{"compound": "electron-induced loss of a singly charged bromine cation from gas-phase SnHBr₃ leaving neutral SnHBr₂ and 2 free electrons", "method": "PBE0-D3(BJ)//ωB97X-D3(BJ)", "remark": "not checked against measurements", "thermochemical threshold energy at 0 K [eV]": 14.87}
{"compound": "the gas-phase dissociative ionization e⁻ + SiCl4 → SiCl3⁺ + Cl + 2 e⁻", "method": "CCSD(T)//ωB97X-D3(BJ)", "remark": "not checked against measurements", "thermochemical threshold energy at 0 K [eV]": 12.52}
{"compound": "process e⁻ + Al(SiH₃)₃ → Al(SiH₃)₂ + SiH₃⁻ (dissociative attachment, gas phase)", "method": "B2GP-PLYP-D3(BJ)//ωB97X-D3(BJ)", "remark": "not checked against measurements", "thermochemical threshold energy at 0 K [eV]": 1.57}
{"compound": "gas-phase ion-pair formation e⁻ + GeMe3(tBu) → GeMe3⁻ + tBu⁺ + e⁻", "method": "ωB97M-V//ωB97X-D3(BJ)", "remark": "not checked against measurements", "thermochemical threshold energy at 0 K [eV]": 8.48}
{"compound": "gas-phase dissociative electron attachment e⁻ + SnCl3(OSiMe3) → SnCl3⁻ + OSiMe3", "method": "ωB97M-V//ωB97X-D3(BJ)", "remark": "not checked against measurements", "thermochemical threshold energy at 0 K [eV]": -0.21}
{"compound": "the gas-phase dissociative ionization e⁻ + ReO2(NH2) → ReO(NH2)⁺ + O + 2 e⁻", "method": "r2SCAN-D4//ωB97X-D3(BJ)", "remark": "not checked against measurements", "thermochemical threshold energy at 0 K [eV]": 15.26}
{"compound": "gas-phase dissociative ionization e⁻ + GeCl2(NEt2) → GeCl2 + NEt2⁺ (rearranged) + 2 e⁻", "method": "ωB97M-V//ωB97X-D3(BJ)", "remark": "not checked against measurements", "thermochemical threshold energy at 0 K [eV]": 6.22}
{"compound": "electron-induced loss of a singly charged chlorine cation from gas-phase VCl₃(NCO) leaving neutral VCl₂(NCO) and 2 free electrons", "method": "ωB97M-V//ωB97X-D3(BJ)", "remark": "not checked against measurements", "thermochemical threshold energy at 0 K [eV]": 15.87}
{"compound": "the gas-phase dissociative ionization e⁻ + SO2Br → SOBr + O⁺ + 2 e⁻", "method": "PBE0-D3(BJ)//ωB97X-D3(BJ)", "remark": "not checked against measurements", "thermochemical threshold energy at 0 K [eV]": 17.54}
{"compound": "gas-phase dissociative electron attachment e⁻ + InEtCl2 → InEtCl + Cl⁻", "method": "PBE0-D3(BJ)//ωB97X-D3(BJ)", "remark": "not checked against measurements", "thermochemical threshold energy at 0 K [eV]": 0.30}
{"compound": "dissociation of an isolated PtOF molecule into PtO and F⁻ upon capture of a free electron", "method": "B2GP-PLYP-D3(BJ)//ωB97X-D3(BJ)", "remark": "not checked against measurements; a ground state's spin is unsure", "thermochemical threshold energy at 0 K [eV]": 0.33}
{"compound": "ion-pair production in the gas phase (e + NbF₅(NH₃) → NbF₄(NH₃)⁺ + F⁻ + e)", "method": "PBE0-D3(BJ)//ωB97X-D3(BJ)", "remark": "not checked against measurements", "thermochemical threshold energy at 0 K [eV]": 9.22}
{"compound": "gas-phase DI channel e⁻ + SnF₂Br → 2e⁻ + SnF₂⁺ + Br", "method": "PBE0-D3(BJ)//ωB97X-D3(BJ)", "remark": "not checked against measurements", "thermochemical threshold energy at 0 K [eV]": 12.14}
{"compound": "electron-induced loss of a singly charged hydrogen cation from gas-phase ReO₂H leaving neutral ReO₂ and 2 free electrons", "method": "PBE0-D3(BJ)//ωB97X-D3(BJ)", "remark": "not checked against measurements; a ground state's spin is unsure", "thermochemical threshold energy at 0 K [eV]": 16.84}
{"compound": "ion-pair production in the gas phase (e + MoO(NH₂) → Mo(NH₂)⁺ + O⁻ + e)", "method": "r2SCAN-D4//ωB97X-D3(BJ)", "remark": "not checked against measurements", "thermochemical threshold energy at 0 K [eV]": 11.92}
{"compound": "gas-phase dissociative ionization e⁻ + P(OEt)2 → P(OEt) + OEt⁺ (rearranged) + 2 e⁻", "method": "r2SCAN-D4//ωB97X-D3(BJ)", "remark": "not checked against measurements", "thermochemical threshold energy at 0 K [eV]": 9.80}